| formula | system | method | remark | result |
|---|---|---|---|---|
| near-interfacial V_O defect with one H atom added, a-La₂O₃ on a-HfO₂ | 0.5 Å into the amorphous HfO2 from interface 1 | TASK | one site in one model; a metastable level in HSE06; the same calculation in HSE06 missed its lab check | (+1/0) charge transition level above the a-La₂O₃ VBM 3.83 eV; (0/-1) charge transition level above the a-La₂O₃ VBM 3.54 eV |
| complex of one oxygen vacancy and 2 hydrogen atoms near the a-La₂O₃/a-SiO₂ interface | 0.5 Å into the amorphous La2O3 from interface 1 | r2SCAN | one site in one model; a metastable level in HSE06; includes a wider rearrangement of the stack; the same calculation in HSE06 missed its lab check | (+2/+1) charge transition level above the a-La₂O₃ VBM 3.53 eV |